Ti₃Rh₅/CdTe(110) interface; r²SCAN with HSE06 band edges (remark: this method failed its lab check); electron barrier 0.08 eV; hole barrier 1.17 eV
ScIr2 on GaP(110); r²SCAN with HSE06 band edges (remark: this method failed its lab check); electron barrier 1.05 eV; hole barrier 1.18 eV
Ga on AlGaAs2(001); r²SCAN with HSE06 band edges (remark: this method failed a lab check: a barrier's change between two contacts on one III–V crystal; this method failed a lab check: a barrier's change between two nitrides or other such compounds on Si or Ge); electron barrier 1.08 eV; hole barrier 0.66 eV
orthorhombic Co₂Si(100) on a rhombohedral TeO₃(01-12) substrate; r²SCAN+rVV10 with HSE06 band edges (remark: this method failed a lab check: a barrier's change between two metals on one substrate); electron barrier -0.17 eV; hole barrier 3.32 eV
MoB on BeTe(001); r²SCAN with HSE06 band edges (remark: this method failed its lab check); electron barrier 2.27 eV; hole barrier 0.14 eV
Sc₃In/CdTe(001) interface; r²SCAN with HSE06 band edges (remark: this method failed its lab check); electron barrier 0.23 eV; hole barrier 1.01 eV
hexagonal C(0001) on a rhombohedral Y₆WO₁₂(10-11) substrate; r²SCAN+rVV10 with HSE06 band edges (remark: this method failed a lab check: a barrier's change between two metals on one substrate); electron barrier 1.93 eV; hole barrier 2.49 eV
Cmcm ZrSi2(010) on Fm-3m Be2C(111); r²SCAN+rVV10 with HSE06 band edges (remark: this method failed a lab check: a barrier's change between two metals on one substrate); electron barrier 0.93 eV; hole barrier 0.98 eV